ordered Y3Sc0.5Ga0.5N4 in C2/m, no. 12, uniaxial strain ∥ [010]: +3% by DFT (PBEsol) => calculated band gap 0.2 eV
bazirite (BaO9Si3Zr) by HSE06 hybrid DFT => calculated band gap 6.4 eV
Li2O8SeV3 in R-3m, no. 166 by PBE+U => volume 11 Å³/atom
C3HfN3Ti5 in Pm, no. 6, +4.5% [001]/[010] shear strain by r2SCAN meta-GGA => density of states within about 0.4 eV of the Fermi level 0.305 states/eV per atom